{"compound": "Ac2AgSbO6", "space_group": "C2/m", "method": "r2SCAN", "nearest neighbours (Sb–O) [Å]": 1.99, "nearest neighbours (Ag–O) [Å]": 2.37, "nearest neighbours (Ac–O) [Å]": 2.48}
{"compound": "LaZn3", "space_group": "R-3m", "method": "r2SCAN", "mean Bader basin volume (La) [Å³]": 23.2, "mean Bader basin volume (Zn) [Å³]": 18.2}